DFT results

| Crystal | Space group | System | Method | Largest Ga–ligand distance in the first coordination shell [Å] | (100) out-of-plane strain [%] |
|---|---|---|---|---|---|
| Sc2Ga3 | Immm | +0.5% biaxial strain in the (100) plane | r2SCAN | 2.536 | -0.331 |